Simulation summary

zinc blende GaN in F4̄3m, #216, neutral N vacancy, N-rich; r2SCAN; defect formation energy 3.80 eV